## Fe4ZnGa3Al4 [Imm2]
DFT-HSE06 results
remark: doubtful: it includes the strain energy of another functional's geometry
enthalpy of mixing ΔH_mix from the I4mm end members FeGaAl and FeZnAl: 54.39 meV/atom

## Fe4Zn3GaAl4 [Imm2]
DFT (LDA) results
remark: doubtful: it includes the strain energy of another functional's geometry
enthalpy of mixing ΔH_mix from the I4mm end members FeGaAl and FeZnAl: -2.125 meV/atom